Calculated properties

Q: What does transition-state theory on ωB97M-V//r²SCAN+rVV10 give for the reaction [C7H18NO2Si]* + Ru(tmm)(CO)3 → [C7H18NO2Si]Ru(tmm)(CO)2* + CO (Ru(tmm)(CO)3 = tricarbonyl(trimethylenemethane)ruthenium) at a full inhibitor layer of (3-aminopropyl)triethoxysilane (bound by APTES + H* → SiC7H18NO2* + C2H6O; 1.4 per nm²) on amorphous SiO2 with 4.1 OH per nm² (1.45 nm² cell, gas at 10 Pa) (remark: not checked against measurements; an unconfirmed saddle; one patch of a glass that a learned potential made; other bonds change too; the slab has a lower form; with estimated vibrations)?
A: The log10 of the net rate per site in s⁻¹ at 150 °C, for this reaction in the absence of competing ones is -14.5, the log10 of the net rate per site in s⁻¹ at 250 °C, for this reaction in the absence of competing ones is -12.1 and the log10 of the net rate per site in s⁻¹ at 350 °C, for this reaction in the absence of competing ones is -10.4.